DFT results

With LAK on r2SCAN geometries, we obtain for an H atom (neighbours Zn at 1.62 Å (which has 3 O), Zn at 1.68 Å (3 O); nearest O at 2.57 and 2.81 Å) at an O vacancy holding one H (charge +1; as H on metal; the missing O was bonded to 1 Ga and 2 Zn; nearest metals Zn at 1.7 Å, Zn at 1.8 Å, Ga at 2.9 Å, Zn at 3.0 Å and Zn at 3.5 Å) in amorphous GaZnO_x (Ga/Zn = 1/5) (remark: such values missed their lab check, which had only other elements; a learned potential made the glass) a quadrupole coupling C_Q of ²H of 0.094 MHz and a field-gradient asymmetry η of 0.10.
With r2SCAN ΔSCF on r2SCAN+rVV10 geometries, we obtain for a surface Al atom (bonded to 3 O, and to Si of the adsorbate; 0.5 Å above the adsorbate-free surface's top heavy atom) beside intact adsorbed SiH2 on bare alpha-Al2O3 (0001) (coverage 0.73 × 10¹⁴ cm⁻²) (remark: its lab check passed, but had no case like this; its calibration, in a metal, may not carry over; at best metastable, as a reacted form is lower) a core-level Al 2p3/2 binding energy (from the vacuum level of the adsorbate-free surface, calibrated to one measured line) of 78.27 eV.
Calculations on a surface Mo atom (bonded to 10 Mo, and to 3 C of the adsorbate; level with the adsorbate-free surface's top heavy atom) beside intact adsorbed RuCp2 on bare Mo(110) surface (coverage 0.89 × 10¹⁴ cm⁻²) with r2SCAN ΔSCF on r2SCAN+rVV10 geometries (remark: its lab check passed, but had no case like this; partly dissociated, with a bond stretched by over 18%) yield a core-level Mo 3d5/2 binding energy (from the Fermi level, calibrated to one measured line) of 227.70 eV, a core-level Mo 3d5/2 binding-energy shift (relative to the substrate's own line) of -0.20 eV, an initial-state part of the Mo 3d5/2 shift (relative to the substrate's own line) of -0.15 eV and a final-state (screening) part of the Mo 3d5/2 shift (relative to the substrate's own line) of -0.05 eV.
Calculations on perovskite-type BaZrO3 incorporating 1 Al on the Zr sublattice and 1 H in the interstices per 8 formula units (most favorable arrangement found, cell and ions relaxed, space group P1, pseudo-cubic axes with a ≤ b ≤ c, monodomain fixed-strain response at 0 K) with DFT (PBEsol) (remark: the same calculation in r2SCAN+rVV10 missed its lab check; a very soft mode makes the permittivity uncertain along one axis; functionals disagree on whether it's polar; the cell is polar, so this may be a frozen ferroelectric's response) yield a lowest principal static permittivity of 45.1, a middle principal static permittivity of 46.8 and a highest principal static permittivity of 53.6.
Calculations on F incorporated on the C sublattice neighboring vanadium incorporated on the Si sublattice in 4H-SiC (4H polytype, charge +2, spin 1, on the hexagonal site of C and the quasi-cubic site of Si, about C1 symmetry, nucleus: Si with 4 C at 1.85 to 1.91 Å, 3.1 Å from the atom with the most spin, mean of 2 alike) with hybrid DFT (HSE06) yield a net spin on the atom (in its Voronoi cell) of 0.007 electrons, a net s spin on the atom (in its PAW sphere) of 0.003 electrons and a net p spin on the atom (in its PAW sphere) of 0.004 electrons.
Calculations on Sc on Si's site in Si2N2O in Cmc21 (net spin 2 μB at charge +1 and 1 μB at charge 0) with HISS (remark: from an extrapolated curve; such values missed their lab check) yield a relaxation energy (charge +1, from the geometry of charge 0) of 1.04 eV and a Huang Rhys factor (charge +1, from the geometry of charge 0) of 14.
Calculations on Al on B's site next to Be on B's site in h-BN in P63/mmc (at the measured lattice, charge -1) with DFT (r2SCAN) yield a Bader charge of N (mean over 2 atoms 2.7 Å from the defect's centre) of -2.27 e, a Bader charge of B (one atom 2.8 Å from the defect's centre) of 2.22 e, a Bader charge of N (mean over 2 atoms 2.8 Å from the defect's centre) of -2.22 e, a Bader charge of B (one atom 3.1 Å from the defect's centre) of 2.22 e, a Bader charge of N (one atom 3.2 Å from the defect's centre) of -2.22 e and a Bader charge of B (one atom 3.6 Å from the defect's centre) of 2.21 e.
Calculations on a freestanding 1.83-nm-thick (100)-oriented thin film of tetragonal TaP in I41md (number of atomic layers: 11, T: 300 K, transport axis: [010]) with RPBE on rescaled r2SCAN geometries (remark: not checked against measurements; functionals differ widely on its moments) yield a ballistic conductance per width (Fermi level shifted by -0.2 eV) of 6.25 G₀/nm, a ballistic conductance per width (Fermi level shifted by -0.1 eV) of 5.63 G₀/nm, a ballistic conductance per width (Fermi level shifted by +0.1 eV) of 3.68 G₀/nm and a ballistic conductance per width (Fermi level shifted by +0.2 eV) of 4.19 G₀/nm.
Calculations on a surface Y atom (bonded to 5 O, and to 2 O of the adsorbate; 1.1 Å below the adsorbate-free surface's top heavy atom) beside reacted acetylacetone (enol) (split into C5H7O2 (on Y) and H (on O)) on bare bixbyite Y2O3(111) (coverage 0.52 per nm²) with PBEsol ΔSCF on r2SCAN+rVV10 geometries (remark: its lab check passed, but had no case like this; its calibration, in a metal, may not carry over; other products may be lower; less sure for a transition metal in a compound) yield a core-level Y 3d5/2 binding energy (from the vacuum level of the adsorbate-free surface, calibrated to one measured line) of 160.99 eV.
With rev-vdW-DF2, we obtain for an ordered monolayer of the alcohol C4H10O (R-OH → RO* + H*, R = butyl, H* on a surface anion) on bare La2O3(0001) in its hexagonal polymorph (surface density 2.99 molecules per nm², 2 in each cell) (remark: not checked against measurements; includes a rearrangement of the surface) a reaction energy per molecule (from the uncoated surface and the gas, negative if favourable) of -1.38 eV and a reaction energy per area (from the uncoated surface and the gas, negative if favourable) of -4.1 eV/nm².
With hybrid DFT (HSE06), we obtain for a Ga dangling bond (backed by two As and one O) with added F near the interface of Al2O3 on Ga-terminated GaAs(001) (0.7 Å deep in GaAs, from interface 1 at its cation-terminated top (001) face bordering Al2O3) (remark: one site in one model; the site was built around H, so may be tight; a lower structure may be missing; the passivant also bonds to other atoms; not checked against measurements) a passivation reaction energy (negative if exothermic) exchanging atoms with F2 molecules (Fermi level at mid-gap of GaAs) of -4.46 eV and a passivation reaction energy (negative if exothermic) from HF, releasing 1/2 H2 (Fermi level at mid-gap of GaAs) of -1.55 eV.
With r2SCAN+rVV10, we obtain for the band of the antisymmetric deformation of CH3 bonded to Si (6 modes per cell) at the reacting site after the step Si-H* + SiMe3(NMe2) → Si-SiMe3* + HNMe2 on Si(100)-(2×1), with one H on each dimer atom (1.2 nm² cell) (remark: not checked against measurements; the product may have lower forms) an infrared intensity (per cell, field normal to the surface) of 8.5 km/mol.